DFT results

orthorhombic RbCu2I3 in Cmcm, #63; derived from the RPA on the volume (on r²SCAN's orbitals); density calculated in the random-phase approximation: 4.949 g/cm^3
V3Al in Pm-3n; derived from the RPA on the volume (on r²SCAN's orbitals); density calculated in the random-phase approximation: 5.57 g/cm^3
ScCuSi in Pnma; derived from the RPA on the volume (on r²SCAN's orbitals); density calculated in the random-phase approximation: 4.84 g/cm^3 [expt.: density = 4.81 g/cm³ (TiNiSi type, X-ray density, X-ray diffraction)]
alpha-quartz SiO2 in P3221, #154; derived from the RPA on the volume (on r²SCAN's orbitals); density calculated in the random-phase approximation: 2.632 g/cm^3 [expt.: density = 2.65 g/cm³ (β-quartz (low-temperature form, trigonal), 293 K)]
hexagonal HfTi3 in P63/mmc, #194; derived from the RPA on the volume (on r²SCAN's orbitals); density calculated in the random-phase approximation: 7.115 g/cm^3
monoclinic Hf5ZrC4 in C2/m, #12; derived from the RPA on the volume (on r²SCAN's orbitals); density calculated in the random-phase approximation: 11.57 g/cm^3
monoclinic CaAl2O4 in P21, #4; derived from the RPA on the volume (on r²SCAN's orbitals); density calculated in the random-phase approximation: 2.916 g/cm^3 [expt.: CaAl2O4 (P21/c): density = 2.98 g/cm³]
cubic V in Im-3m, #229; derived from the RPA on the volume (on r²SCAN's orbitals); density calculated in the random-phase approximation: 6.14 g/cm^3 [expt.: density = 6.09 g/cm³ (298 K, X-ray density)]
tetragonal AgCuI2 in I-42d, #122; derived from the RPA on the volume (on r²SCAN's orbitals); density calculated in the random-phase approximation: 5.711 g/cm^3
ε-TiH2; derived from the RPA on the volume (on r²SCAN's orbitals); density calculated in the random-phase approximation: 3.86 g/cm^3 [expt.: density = 3.9 g/cm³ (tetragonal)]
rhombohedral ZrTaC2 in R-3m, #166; derived from the RPA on the volume (on r²SCAN's orbitals); density calculated in the random-phase approximation: 10.37 g/cm^3
tetragonal CsLiZnTe2 in I-4m2, #119; derived from the RPA on the volume (on r²SCAN's orbitals); density calculated in the random-phase approximation: 4.971 g/cm^3
KNbS2 in P63/mmc; derived from the RPA on the volume (on r²SCAN's orbitals); density calculated in the random-phase approximation: 4.10 g/cm^3
trigonal AgPt2Se3 in P-3m1, #164; derived from the RPA on the volume (on r²SCAN's orbitals); density calculated in the random-phase approximation: 9.90 g/cm^3
Sr4H7 in P-43m; derived from the RPA on the volume (on r²SCAN's orbitals); density calculated in the random-phase approximation: 2.992 g/cm^3
LaThH4 in P4/mmm; derived from the RPA on the volume (on r²SCAN's orbitals); density calculated in the random-phase approximation: 7.40 g/cm^3
stannite-type Cu2CdSiTe4; derived from the RPA on the volume (on r²SCAN's orbitals); density calculated in the random-phase approximation: 5.80 g/cm^3 [expt.: density = 5.8811 g/cm³ (tetragonal, calculated from X-ray cell)]
trigonal BaMgO2 in P3121, #152; derived from the RPA on the volume (on r²SCAN's orbitals); density calculated in the random-phase approximation: 4.737 g/cm^3
rhombohedral HfNbC2 in R-3m, #166; derived from the RPA on the volume (on r²SCAN's orbitals); density calculated in the random-phase approximation: 10.49 g/cm^3
monoclinic Al4HfO8 in C2/m, #12; derived from the RPA on the volume (on r²SCAN's orbitals); density calculated in the random-phase approximation: 4.914 g/cm^3
Zn2SiTe4 in I-42m; derived from the RPA on the volume (on r²SCAN's orbitals); density calculated in the random-phase approximation: 5.28 g/cm^3
monoclinic In2Si2O7 in C2/m, #12; derived from the RPA on the volume (on r²SCAN's orbitals); density calculated in the random-phase approximation: 5.01 g/cm^3 [expt.: density = 5112 kg/m³]
γ-AlO(OH) in Cmc21, #36; derived from the RPA on the volume (on r²SCAN's orbitals); density calculated in the random-phase approximation: 3.021 g/cm^3 [expt.: AlO(OH) (diaspore, Pnma): density = 3.44 g/cm³ (single crystal)]
monoclinic Y2Al3Si2 in C2/m, #12; derived from the RPA on the volume (on r²SCAN's orbitals); density calculated in the random-phase approximation: 3.899 g/cm^3
triclinic Ca2(Se2O5)(SeO3) in P-1, #2; derived from the RPA on the volume (on r²SCAN's orbitals); density calculated in the random-phase approximation: 3.803 g/cm^3
Mg5O4(OH)2 in R-3m; derived from the RPA on the volume (on r²SCAN's orbitals); density calculated in the random-phase approximation: 3.199 g/cm^3
orthorhombic BaMgSe2 in Cmcm, #63; derived from the RPA on the volume (on r²SCAN's orbitals); density calculated in the random-phase approximation: 4.51 g/cm^3
orthorhombic BaInAlTe4 in I222, #23; derived from the RPA on the volume (on r²SCAN's orbitals); density calculated in the random-phase approximation: 5.19 g/cm^3
D022 TaNi3; derived from the RPA on the volume (on r²SCAN's orbitals); density calculated in the random-phase approximation: 12.08 g/cm^3
Ruddlesden-Popper Ba2SnO4; derived from the RPA on the volume (on r²SCAN's orbitals); density calculated in the random-phase approximation: 6.65 g/cm^3 [expt.: Ba2SnO4 (I4/mmm): density = 6.4 g/cm³ (nanostructure, experimental, nanocrystalline powder, hydrostatic in toluene)]
tetragonal Mn3Al in I4/mmm, #139; derived from the RPA on the volume (on r²SCAN's orbitals); density calculated in the random-phase approximation: 6.12 g/cm^3
triclinic Al11O15N in P1, #1; derived from the RPA on the volume (on r²SCAN's orbitals); density calculated in the random-phase approximation: 3.646 g/cm^3